Simulation summary

| formula | symmetry | theory | average volume per atom [Å3/atom] |
|---|---|---|---|
| CeCuOSe | P4/nmm | DFT (r2SCAN) | 17.7 |